{"formula": "gaseous SiF2(NH3)", "case": "name: amminedifluorosilicon", "xc": "ωB97M-V//ωB97X-D3(BJ)", "remark": "the ion is at best metastable", "Si 3p share of the extra electron's orbital in the fragmented anion [%]": 87, "F 2p share of the extra electron's orbital in the fragmented anion [%]": 8, "share of the extra electron's orbital in the fragmented anion that lies outside the free atoms' occupied shells [%]": 5, "root-mean-square radius of the extra electron's orbital in the fragmented anion [Å]": 2.2}
{"formula": "gaseous SiCl(NH3)", "case": "name: amminechlorosilicon", "xc": "ωB97M-V//ωB97X-D3(BJ)", "Si 3p share of the extra electron's orbital in the fragmented anion [%]": 92, "Cl 3p share of the extra electron's orbital in the fragmented anion [%]": 7, "root-mean-square radius of the extra electron's orbital in the fragmented anion [Å]": 1.9}